Simulation summary

| Formula | System | Method | Se Hirshfeld charge [e] | Hirshfeld (stockholder) charge of the coordinated methyl group [e] | Hirshfeld charge on the methanethiolato ligand [e] | Hirshfeld spin density on Se | Hirshfeld-partitioned spin population of the methyl fragment | Hirshfeld spin population on the methanethiolato ligand |
|---|---|---|---|---|---|---|---|---|
| gaseous SeMe(SMe)⁺ | doublet, cation of: (methanethiolato)(methyl)selenium | ωB97X-D3(BJ) | 0.39 | 0.19 | 0.42 | 0.52 | 0.04 | 0.44 |